GGA-PBEsol predicts that MgPb3Se4 (#221) (remark: doubtful: the cell and its end members may not have kept one structure) has a PbSe–MgSe mixing energy (Fm-3m endmembers as reference) of 77.28 meV atom⁻¹.